[TASK] C6H8O4 (P1), pressure: 2 GPa: calculated Eg (direct) = 3.955 eV
[CHGNet 0.3.0 (machine-learned potential)] Ba2SrHf3O9 (P4/mmm), at 1.5 GPa: volume = 15 Å³/atom
[PBE0] wurtzite HgS: calculated Eg (direct) = 1.066 eV [observed: HgS (P3121): band gap = 2.0 eV (red form)]
[PBEsol] ZnSr3O4 (Amm2) (remark: doubtful: two programs disagree under PBEsol): volume = 19 Å³/atom
[mTASK] Al7As4Sb3 (R3), +0.8% axial strain in the [0001] direction: orientationally averaged effective hole mass (harmonic average) = 0.298 mₑ
[MACE-MPA-0 (machine-learned potential)] TiW2Al5 (P4/mmm): C44 = 99.34 GPa, ν_VRH = 0.383
[SevenNet-l3i5 (machine-learned potential)] Zr8C4S (P-4m2): C44 = 56.53 GPa, ν_VRH = 0.291, longitudinal wave speed cL in a polycrystal = 6.709 km/s, shear sound speed (polycrystalline) = 3.640 km/s, elastic Debye temperature θD = 469.4 K
[r2SCAN+D3(BJ)] C24H14N2O2S2 (P2_1/c) (remark: doubtful): orientationally averaged effective hole mass (harmonic average) = 3.097 mₑ
[DD-RSH-CAM] Ga2BN3 (Imm2), at 10 GPa: calculated Eg = 4.9 eV
[HSE06] Ga4Si2TeSe (I-4): calculated Eg (direct) = 1.429 eV
[HSE06] Ca2LuNi7P3 (I-4m2), on the lattice of Ca2LuPt7P3: DOS within ~0.4 eV of EF = 0.406 states/eV per atom
[rMGGAC] TaNaO2 (P6_3/mmc): calculated Eg = 2.0 eV
[PBEsol] CrCo2Ir2ZnGa2 (P4mm): total magnetic moment per atom = 0.3 μB per atom
[r2SCAN] WCuBa2O6 (I4/mmm): highest spin magnetic moment among all atomic sites = 0.692 μ_B
[MS1] Al8Pt2Rh3Ir3 (C2/m) (remark: doubtful: it includes the strain energy of another functional's geometry): energy difference ΔE with respect to the Fmm2 arrangement having 57% dissimilar-atom pairs = -4.423 meV/atom
[r2SCAN] In4GeBi2Te (I-42m): VRH shear modulus G = 18.36 GPa, Young's modulus (Voigt–Reuss–Hill average) = 47.61 GPa, C11 = 54.81 GPa, C12 = 31.08 GPa, C13 = 30.65 GPa, C33 = 56.63 GPa